DFT results

With r²SCAN, we obtain for N_S at the S core of the 30° Shockley partial dislocation in zinc monosulfide (ZnS) (F-43m, cubic) (Burgers vector 1/6⟨112⟩, line along ⟨110⟩, glide plane (111), core structure: glide set, unreconstructed, one defect per 15.2 Å of line) a nearest-neighbour distance of N in the bulk, charge state -1 of 1.95 Å and a Löwdin charge of N in the bulk, charge state -1 of -1.64 e.